Within r2SCAN, a Zn atom (bonded to 5 O; to 4 O without the defect; 2.55 Å from the defect) at an O vacancy (charge +2; the missing O was bonded to 4 Zn; nearest metals Zn at 1.8 Å, Zn at 2.1 Å, Zn at 2.4 Å, Zn at 2.5 Å and Ga at 3.0 Å) in gallium zinc oxide (amorphous, 1 Ga per 1 Zn) (remark: such values missed their lab check; a learned potential made the glass; the sign means little, as η is near 1) is found to have a ⁶⁷Zn NQCC (C_Q) of 17.5 MHz and an electric field gradient asymmetry parameter of 0.91.
A Zn atom (bonded to 4 O; 3.77 Å from the defect) at interstitial H (charge -1; as H on metal; nearest metals Zn at 1.6 Å, Zn at 1.9 Å, Zn at 2.1 Å, Zn at 3.0 Å and Zn at 3.1 Å) in indium zinc oxide (amorphous, 1 In per 5 Zn) was studied in HSE06 on r2SCAN geometries (remark: such values missed their lab check; a learned potential made the glass; usually not the lowest form at this charge), where its ⁶⁷Zn NQCC (C_Q) equals 24.2 MHz.